Relaxed structures from a DFT study of the gas-phase addition CrO2Cl2 + BCl3 → CrO(BCl2O)Cl3

They can include metastable forms and fragments. Learned potentials proposed many of the starting structures.

An intermediate (1 B, 5 Cl, 1 Cr and 2 O atoms, singlet), relaxed in ωB97X-D3(BJ):
9
pbc="F F F"
Cr 0.778 -0.124 0.838
Cl 0.047 -1.271 2.527
Cl 0.962 1.627 2.01
O 0.455 0.604 -0.651
O 2.163 -0.689 0.691
Cl -0.613 -0.12 -3.046
B -0.794 0.245 -1.321
Cl -2.192 1.228 -0.814
Cl -0.805 -1.499 -0.235

A free molecule (1 B, 5 Cl, 1 Cr and 2 O atoms, singlet), relaxed in ωB97X-D3(BJ):
9
pbc="F F F"
Cr 0.514 -0.966 -0.162
Cl 0.683 -0.877 2.011
Cl -0.634 -0.879 -2.017
Cl -0.586 -2.816 0.196
O 1.866 -1.441 -0.603
O 0.585 0.797 -0.189
B -0.4 1.683 0.125
Cl -1.965 1.115 0.653
Cl -0.063 3.384 -0.013
